CsN3 (space group P4/mmm) by HSE06@PBE → computed band gap Eg 4.93 eV
niobium(IV) sulfide (NbS2), 2D sheet by PBEsol → min. optical phonon freq. at Γ (imag. as negative) 226.9 cm-1
TaWC2 (space group P-3m1, No. 164) by r2SCAN → ΔHf -0.13 eV atom⁻¹
NbMo (space group Cmmm) by PBEsol → volume 16.2 Å³ per atom
cubic Cs3Sb (space group Fm-3m), +2.4% biaxial strain in the (110) plane by PBE → computed band gap Eg 0.48 eV; vs experimental value: unstrained Cs3Sb (DO3, Fm-3m): band gap 1.6 eV
ε-iron monosilicide (space group P2_13, No. 198), +1% (111) biaxial strain, out-of-plane dimension fixed by LAK (remark: doubtful: the k-points may have missed a band edge, or a crossing of bands) → computed band gap Eg 0.60 eV; vs experimental value: unstrained FeSi (P213): band gap 0.04 eV (approximate, correlated semiconductor, low-temperature gap)
Ta3NbO10 (space group Cm, No. 8), under biaxial strain of -0.75% in the (100) plane by PBEsol → longest Nb–X distance (X = first-shell neighbor) 2.247 angstrom, perpendicular strain ε⊥ along the (100) normal 0.913 %
SiGe (space group Pmma, No. 51), under biaxial strain of -1.2% in the (100) plane by GFN1-xTB (tight binding) → volume 22.8 Å³ per atom
VSiC2 (space group P3m1) by optB86b-vdW → volume 10.9 Å³ per atom
NaLuNi6O8 (space group P1, No. 1) by PBE+U → volume 10.7 Å³ per atom
Ga8TeSe7 (space group P3m1, No. 156), +1% uniaxial strain parallel to [11-20] by PBE+D3(BJ) → unit-cell parameter a 3.816 angstrom, unit cell dimension c 31.92 angstrom, volumetric mass density 5.077 g/cm³, mean nearest-neighbour distance 2.473 angstrom, min. Te–1NN distance 2.611 angstrom, longest Te–X distance (X = first-shell neighbor) 2.614 angstrom
MgZn6O7 (space group C2/m) by PBEsol → unit-cell parameter a 13.14 angstrom, b-axis length 3.019 angstrom, unit cell dimension c 7.386 angstrom, volumetric mass density 6.462 g/cm³, mean nearest-neighbour distance 2.122 angstrom, angle between the a and c axes of the conventional cell 112.0 °